{"formula": "diamond cubic silicon", "sg": "Fd-3m, #227", "case": "hydrogen interstitial complexed with an oxygen interstitial, charge -1, Cs symmetry, atom: the defect's O, with 2 Si as neighbours", "xc": "DFT (r2SCAN)", "Einstein frequency along the stiffest axis (all other atoms fixed) [cm⁻¹]": 960, "Einstein wavenumber along the intermediate principal axis (all other atoms fixed) [cm⁻¹]": 138, "single-atom vibrational frequency in the softest direction with all other atoms frozen [cm⁻¹]": 134}